| Formula | System | Functional | Remark | b(¹⁹⁵Pt) (A∥ = a_iso + 2b) [MHz] |
|---|---|---|---|---|
| antiferrodistortive strontium titanate | platinum replacing titanium (PtTi), charge +1, spin 1/2, about C1 symmetry, nucleus: Pt with 6 O at 1.93 to 1.99 Å, part of the defect and with the most spin | hybrid DFT (HSE06) | transition-metal guests' couplings missed their lab check; some of the distortion may be the host's own; the orbital term is left out, and may be large | -216 |
| silicon (Si) | platinum-tin pair (PtSi–SnSi), charge -1, spin 1/2, about C1 symmetry, nucleus: Pt with 3 Si at 2.31 Å and 1 Sn at 2.56 Å, part of the defect and with the most spin | DD-PBE0 on HSE06 geometries | transition-metal guests' couplings missed their lab check; sensitive to the k-mesh; rough, as it's sensitive to the k-mesh; the orbital term is left out, and may be large | 247 |